Simulation summary

## NbCo₃Ni₃Al (Amm2), Sn-for-Al substitution, 1 out of 4
r²SCAN results
lattice parameter a: 4.170 Å
unit cell dimension b: 5.016 Å
length of lattice vector c: 9.048 Å
doped-site bond distance d_avg, averaged over the 12 nearest neighbours: 2.617 Å
relative variation of the volume per atom: 1.652 %

## Hg₂ZnSTe₂ (I4̄m2), (100) face, 6.5 Å thick film
HSE results
remark: doubtful: it includes the strain energy of another functional's geometry
E_surf: 0.21 J m⁻²

## CsKNiC4N4 (C2/c), neutral N vacancy (site 1 of 2), 44-atom cell, from the pure elements
TM results
remark: doubtful: it includes the strain energy of another functional's geometry
ΔEf: 3.22 eV

## Ti₂VGe₂ (P4/mbm), (100) face, 13.1 Å thick film
SevenNet-0 (machine-learned potential) results
E_surf: 2.15 J m⁻²

## InPS3Se (P1)
HSE results
lattice parameter a: 5.820 Å
unit cell dimension b: 5.930 Å
length of lattice vector c: 6.139 Å

## GaAlBP₃ (P1)
PET-OMat-S (machine-learned potential) results
mean atomic volume: 17.5 A^3/atom

## HfTaC₂ (P4/nmm), (100) face, 4.8 Å thick film
HSE12s results
calculated energy gap: 0.00 eV

## Ga5AlN5As (Cm), O substituting for N (site 3 of 5), 1 in 15
GGA-PBEsol results
near-Fermi-level density of states (DOS, window half-width ≈ 0.4 eV): 0.082 states/eV per atom

## BaRh₂Si₂ (P2₁/c), (010) face, 13.3 Å thick film
GGA-PBEsol results
E_surf: 1.40 J m⁻²

## Sc₅CO₅ (C2/m), neutral O-site vacancy (site 1 of 3), 33-atom cell, μi = μi(pure element)
r²SCAN results
ΔEf: 7.25 eV

## Cd₅Hg₂Se₇ (P1), neutral interstitial Hg, 28-atom host supercell
SCAN+rVV10 results
calculated energy gap between occupied and unoccupied states: 0.139 eV

## SrLaNiO₄ (Cmcm)
HSE results
near-Fermi-level density of states (DOS, window half-width ≈ 0.4 eV): 0.078 states/eV per atom

## TaNb₂WSe₈ (Pmm2)
r²SCAN+D3(BJ) results
near-Fermi-level density of states (DOS, window half-width ≈ 0.4 eV): 0.534 states/eV per atom

## Pd₇CuP₂ (I4/mmm)
GGA-PBEsol results
lowest zone-centre optic mode frequency (negative when imaginary): 63.72 1/cm

## ZnCd₅Se₃Te₂S (Pm)
GGA-PBEsol results
E_f: -0.49 eV per atom

## WCo₄Al (P3̄m1), (101̄0) face, 4.0 Å thick film
HSE results
WF: 4.40 eV